Simulation summary

r2SCAN+rVV10 gives AgNb<sub>4</sub>S<sub>8</sub> (space group R3m) an average Bader charge of Ag of 0.41 e, an average Bader charge of Nb of 1.68 e and an average Bader charge of S of -0.89 e.